{"compound": "gold(III) oxide", "space_group": "Fdd2", "method": "r2SCAN", "density [g/cm³]": 11.08, "energy above competing phases [meV/atom]": -46, "cohesive energy [eV/atom]": 3.22, "experimental value": "density = 10.61 g/cm³"}